Computed values

PdPt2 (space group P-3m1), on the lattice of PdNi2 by PBE → density of states within about 0.2 eV of the Fermi level 1.332 states/eV per atom, mean Fermi velocity 4.463 10⁵ m/s